Calculated properties

formula  symmetry  functional  remark  result
orthorhombic ordered FrAuSe0.75S0.25  No. 44  DFT-PBEsol  -  directional harmonic mean hole mass ⟨1/mh*⟩⁻¹ 0.771 m0; frequency of the highest optical mode at Γ in the computed cell 326.8 cm⁻¹; energy of mixing ΔE_mix (reference states: FrAuSe and FrAuS, both in space group Cmcm) 0.814 meV atom⁻¹
trigonal ZrSn3S4Se4  No. 156  r2SCAN+D3(BJ)  doubtful  directional harmonic mean hole mass ⟨1/mh*⟩⁻¹ 0.590 m0
CaLaNS  R3m  DFT-PBEsol  doubtful  directional harmonic mean hole mass ⟨1/mh*⟩⁻¹ 2.184 m0
ZrTiPt2Si2  P-4m2  DFT (LDA)  -  directional harmonic mean hole mass ⟨1/mh*⟩⁻¹ 0.623 m0; GH 72.69 GPa; Young's modulus E in the Hill approximation 192.3 GPa; elastic stiffness constant C11 290.2 GPa; elastic stiffness constant C12 106.7 GPa
ZnGa2S2Te2  C2  DFT (r2SCAN)  doubtful  directional harmonic mean hole mass ⟨1/mh*⟩⁻¹ 0.297 m0
monoclinic MgIn2Se2Te2  No. 5  TASK  doubtful  directional harmonic mean hole mass ⟨1/mh*⟩⁻¹ 0.401 m0
trigonal barium zirconium lead oxide Ba3Zr2PbO9  No. 164  vdW-DF-cx  doubtful  directional harmonic mean hole mass ⟨1/mh*⟩⁻¹ 1.227 m0
rhombohedral Be3CdS2Se2  No. 160  DFT-PBEsol  -  directional harmonic mean hole mass ⟨1/mh*⟩⁻¹ 0.472 m0; GH 38.75 GPa; Young's modulus E in the Hill approximation 99.04 GPa; elastic stiffness constant C11 124.4 GPa; elastic stiffness constant C12 41.97 GPa
orthorhombic Al4ZrSiO10  No. 38  DFT (r2SCAN)  -  directional harmonic mean hole mass ⟨1/mh*⟩⁻¹ 1.348 m0; frequency of the highest optical mode at Γ in the computed cell 931.6 cm⁻¹; energy of mixing ΔE_mix (reference states: Al2SiO5 and Al2ZrO5, both in space group Cmcm) 23.28 meV atom⁻¹
LiGaSe2  I-42d  rev-vdW-DF2  -  directional harmonic mean hole mass ⟨1/mh*⟩⁻¹ 0.428 m0
Ag2NaInI4  P2/m  DFT (r2SCAN)  doubtful  directional harmonic mean hole mass ⟨1/mh*⟩⁻¹ 0.449 m0
orthorhombic magnesium hafnate (MgHfO3)  No. 63  DFT (LDA)  -  directional harmonic mean hole mass ⟨1/mh*⟩⁻¹ 0.835 m0
monoclinic K2SiF2Cl4  No. 12  WC  doubtful  directional harmonic mean hole mass ⟨1/mh*⟩⁻¹ 1.394 m0
trigonal sodium thorium phosphide Na2ThP2  No. 164  DFT (r2SCAN)  doubtful  directional harmonic mean hole mass ⟨1/mh*⟩⁻¹ 1.165 m0
orthorhombic lead titanium tin oxide PbTi2SnO6  No. 38  DFT (LDA)  -  directional harmonic mean hole mass ⟨1/mh*⟩⁻¹ 0.579 m0
monoclinic ordered ZrS1.5Se0.5  No. 6  rev-vdW-DF2  -  directional harmonic mean hole mass ⟨1/mh*⟩⁻¹ 0.416 m0
orthorhombic intermetallic ScRhZn2Cd2  No. 44  DFT (r2SCAN)  doubtful: the gap is so narrow that the bands may be inverted  directional harmonic mean hole mass ⟨1/mh*⟩⁻¹ 0.146 m0
tetragonal ordered Mg0.4Zn0.6Se  No. 119  optB86b-vdW  -  directional harmonic mean hole mass ⟨1/mh*⟩⁻¹ 0.333 m0
orthorhombic ordered Cs0.5Rb0.5Li2P  No. 25  rVV10+SOC  doubtful  directional harmonic mean hole mass ⟨1/mh*⟩⁻¹ 0.513 m0
CdHg2Zn2S5  Imm2  DFT (r2SCAN)  -  directional harmonic mean hole mass ⟨1/mh*⟩⁻¹ 0.312 m0
tetragonal magnesium boron nitride (Mg3BN3)  No. 123  DFT (LDA)  doubtful: the gap is so narrow that the bands may be inverted  directional harmonic mean hole mass ⟨1/mh*⟩⁻¹ 0.989 m0
trigonal GaAl2PSb2  No. 156  mBJ  -  directional harmonic mean hole mass ⟨1/mh*⟩⁻¹ 0.213 m0
rhombohedral yttrium gold telluride YAuTe2  No. 166  mBJ  -  directional harmonic mean hole mass ⟨1/mh*⟩⁻¹ 0.377 m0
LuSbI6  C2  TPSS  -  directional harmonic mean hole mass ⟨1/mh*⟩⁻¹ 1.002 m0
tetragonal ordered CdSi0.5Ge0.5P2  No. 82  DFT (LDA)  -  directional harmonic mean hole mass ⟨1/mh*⟩⁻¹ 0.237 m0
Li4BaSb2  R-3m  TASK  -  directional harmonic mean hole mass ⟨1/mh*⟩⁻¹ 0.414 m0
orthorhombic Ti2N2O  No. 36  hybrid DFT (HSE06)  doubtful  directional harmonic mean hole mass ⟨1/mh*⟩⁻¹ 1.884 m0
hexagonal ordered Mg0.75Cd0.25O  No. 187  DFT-PBEsol  doubtful  directional harmonic mean hole mass ⟨1/mh*⟩⁻¹ 1.020 m0
CsSbTe2  R3m  DFT (r2SCAN)  doubtful  directional harmonic mean hole mass ⟨1/mh*⟩⁻¹ 1.422 m0
Na2HfBr6  C2/m  DFT-PBEsol  -  directional harmonic mean hole mass ⟨1/mh*⟩⁻¹ 1.457 m0
Hg2Zn3SSe4  R3m  DFT (r2SCAN)  -  directional harmonic mean hole mass ⟨1/mh*⟩⁻¹ 0.204 m0
hexagonal NaSrCO3F  No. 187  MS2  doubtful  directional harmonic mean hole mass ⟨1/mh*⟩⁻¹ 1.921 m0